At the transition-state theory on ωB97M-V//r2SCAN+rVV10 level, methoxo(methyl)bis(methylcyclopentadienyl)hafnium adsorbed on a full inhibitor layer of acetylacetone (enol) (bound by Hacac + OH* → C5H7O2* + H2O; 3.3 per nm²) on a-HfO2 with an OH site density of 6.7 sites/nm² (1.19 nm² of surface per supercell) (remark: not checked against measurements; one patch of a glass that a learned potential made; with estimated vibrations) shows a molecular desorption activation energy from the local Arrhenius slope at 250 °C of 0.75 eV, a common logarithm of k_des in s⁻¹ for the molecularly adsorbed species leaving intact at 150 °C of 9.8, a common logarithm of k_des in s⁻¹ for the molecularly adsorbed species leaving intact at 250 °C of 11.6 and a common logarithm of k_des in s⁻¹ for the molecularly adsorbed species leaving intact at 350 °C of 12.7.

According to transition-state theory on optB88-vdW//r2SCAN+rVV10, WCl5 adsorbed on a full inhibitor layer of butanethiol (bound by BuSH → C4H9* + S* + ½ H2; 2.7 per nm²), less one molecule per cell, on clean W(110) surface (1.48 nm² of surface per supercell) (remark: not checked against measurements; with estimated vibrations) has a molecular desorption activation energy from the local Arrhenius slope at 400 °C of 4.45 eV, a common logarithm of k_des in s⁻¹ for the molecularly adsorbed species leaving intact at 250 °C of -25.3, a common logarithm of k_des in s⁻¹ for the molecularly adsorbed species leaving intact at 400 °C of -15.7 and a common logarithm of k_des in s⁻¹ for the molecularly adsorbed species leaving intact at 550 °C of -9.7.

At the transition-state theory on r2SCAN+rVV10 level, (1-ethyl-1,4-cyclohexadiene)(ethylbenzene)ruthenium adsorbed on a full inhibitor layer of bis(dimethylamino)dimethylsilane (bound by SiMe2(NMe2)2 → SiC4H12N* + C2H6N*; 1.1 per nm²) on clean TiN (100) facet (1.78 nm² of surface per supercell) (remark: not checked against measurements; its electronic state is in doubt; with estimated vibrations) shows a molecular desorption activation energy from the local Arrhenius slope at 250 °C of 0.70 eV, a log10(ν_des / s⁻¹) for desorption of the intact molecule at 250 °C of 19.1, a common logarithm of k_des in s⁻¹ for the molecularly adsorbed species leaving intact at 150 °C of 10.7 and a common logarithm of k_des in s⁻¹ for the molecularly adsorbed species leaving intact at 250 °C of 12.3.

At the transition-state theory on r2SCAN+rVV10 level, bis(ethylcyclopentadienyl)ruthenium adsorbed on a full inhibitor layer of aniline (bound by aniline + OH* → C6H6N* + H2O; 4.5 per nm²), less one molecule per cell, on a-Al2O3 with an OH site density of 7.2 sites/nm² (1.11 nm² of surface per supercell) (remark: not checked against measurements; crowded by its periodic images; one patch of a glass that a learned potential made; the slab has a lower form; with estimated vibrations) shows a molecular desorption activation energy from the local Arrhenius slope at 250 °C of 0.62 eV, a log10(ν_des / s⁻¹) for desorption of the intact molecule at 250 °C of 18.2, a common logarithm of k_des in s⁻¹ for the molecularly adsorbed species leaving intact at 150 °C of 10.8 and a common logarithm of k_des in s⁻¹ for the molecularly adsorbed species leaving intact at 250 °C of 12.3.

According to transition-state theory on rev-vdW-DF2//r2SCAN+rVV10, tetrakis(ethylmethylamido)hafnium adsorbed on a full inhibitor layer of trimethoxy(propyl)silane (bound by Si(nPr)(OMe)3 + H* → SiC5H13O2* + CH4O; 2.8 per nm²), less one molecule per cell, on a-SiO2 with an OH site density of 4.1 sites/nm² (1.45 nm² of surface per supercell) (remark: not checked against measurements; crowded by its periodic images; one patch of a glass that a learned potential made; the slab has a lower form; with estimated vibrations) has a molecular desorption activation energy from the local Arrhenius slope at 250 °C of 0.90 eV, a common logarithm of k_des in s⁻¹ for the molecularly adsorbed species leaving intact at 150 °C of 9.7 and a common logarithm of k_des in s⁻¹ for the molecularly adsorbed species leaving intact at 250 °C of 11.8.

At the transition-state theory on r2SCAN+rVV10 level, butanethiol adsorbed on clean Mo(110) surface (1.12 nm² of surface per supercell) shows a molecular desorption activation energy from the local Arrhenius slope at 250 °C of 1.98 eV, a log10(ν_des / s⁻¹) for desorption of the intact molecule at 250 °C of 18.1, a common logarithm of k_des in s⁻¹ for the molecularly adsorbed species leaving intact at 150 °C of -5.5, a common logarithm of k_des in s⁻¹ for the molecularly adsorbed species leaving intact at 250 °C of -0.9, a common logarithm of k_des in s⁻¹ for the molecularly adsorbed species leaving intact at 350 °C of 2.1 and a common logarithm of k_des in s⁻¹ for the molecularly adsorbed species leaving intact at 450 °C of 4.3.

According to transition-state theory on r2SCAN+rVV10, BCl3 adsorbed on a-Si3N4 with 4.3 NH2/nm² and 4.3 NH/nm² (1.16 nm² of surface per supercell) (remark: not checked against measurements; includes a surface proton's move; one patch of a glass that a learned potential made; the slab has a lower form) has a molecular desorption activation energy from the local Arrhenius slope at 250 °C of 1.68 eV, a log10(ν_des / s⁻¹) for desorption of the intact molecule at 250 °C of 17.4, a common logarithm of k_des in s⁻¹ for the molecularly adsorbed species leaving intact at 150 °C of -2.6, a common logarithm of k_des in s⁻¹ for the molecularly adsorbed species leaving intact at 250 °C of 1.2, a common logarithm of k_des in s⁻¹ for the molecularly adsorbed species leaving intact at 350 °C of 3.8 and a common logarithm of k_des in s⁻¹ for the molecularly adsorbed species leaving intact at 450 °C of 5.7.

At the transition-state theory on optB88-vdW//r2SCAN+rVV10 level, RuO4 adsorbed on a full inhibitor layer of trimethoxy(propyl)silane (bound by Si(nPr)(OMe)3 → SiC6H15O3* + ½ H2; 1.9 per nm²), less one molecule per cell, on clean Ru(0001) surface (1.57 nm² of surface per supercell) (remark: not checked against measurements; its electronic state is in doubt; with estimated vibrations) shows a molecular desorption activation energy from the local Arrhenius slope at 250 °C of 4.33 eV, a common logarithm of k_des in s⁻¹ for the molecularly adsorbed species leaving intact at 150 °C of -33.9, a common logarithm of k_des in s⁻¹ for the molecularly adsorbed species leaving intact at 250 °C of -24.0 and a common logarithm of k_des in s⁻¹ for the molecularly adsorbed species leaving intact at 350 °C of -17.3.